Simulation summary

- orthorhombic ZnCd₅STe₅ (#25), neutral Cd vacancy (site 2 of 5), supercell size: 24 atoms: HSE06 calculated max. energy gap near E_F 1.241 eV, calculated E_LUMO − E_HOMO 0.000 eV